First-principles data

* Pnma NiSi(010) ∥ bilayer graphene coincidence interface with As on an Si site, substituting for Si 1.4 Å from the interface plane, one solute atom per 1.13 nm², matched at 4:21 surface cells, rotated by 12.6°, graphene strained by 2.4% and 1%: r2SCAN+rVV10 (remark: not checked against measurements; an idealized interface, with no sites tried inside the graphene) bulk-to-segregation-site energy difference for the solute, substitutional in bulk NiSi as reference (negative = exothermic segregation) -0.97 eV